- monoclinic Ge5Si(010) surface (space group P21/m), H-passivated thin film, t = 8.0 Å: PET-MAD-S 1.6 (machine-learned potential) surface energy γ relative to the bulk crystal and gas-phase H2 0.393 J/m2
- SnGe2 (space group Imma), (110) surface, 8.0 Å film, hydrogen-capped: PBEsol surface energy γ relative to the bulk crystal and gas-phase H2 0.381 J/m2
- SnGe3 (space group C2), (100) surface, 16.7 Å film, hydrogen-capped: LDA (remark: doubtful: it includes the strain energy of another functional's geometry) surface energy γ relative to the bulk crystal and gas-phase H2 0.242 J/m2
- cubic ordered Si0.5Sn0.5(110) surface (space group I213), H-passivated thin film, t = 10.1 Å: r2SCAN surface energy γ relative to the bulk crystal and gas-phase H2 0.289 J/m2
- diamond cubic Si (space group Fd-3m), (311) surface, 9.8 Å film, hydrogen-capped: N12 surface energy γ relative to the bulk crystal and gas-phase H2 0.496 J/m2
- hexagonal ordered Sn0.5Ge0.5(10-10) surface (space group P63mc), H-passivated thin film, t = 7.5 Å: MACE-MPA-0 (machine-learned potential) surface energy γ relative to the bulk crystal and gas-phase H2 0.336 J/m2
- Ge-III(100) surface, H-passivated thin film, t = 14.8 Å: r2SCAN surface energy γ relative to the bulk crystal and gas-phase H2 0.409 J/m2